Computed values

compound; space group; functional; average volume per atom [Å³ per atom]
orthorhombic ReWO6; No. 38; rev-vdW-DF2; 13
Fe2Co4PdPt5; Cm; SevenNet-l3i5 (machine-learned potential); 13
InGaS2; I4/mcm; PBEsol; 22
monoclinic GaLa3O; No. 12; r2SCAN+D3(BJ)-ATM; 28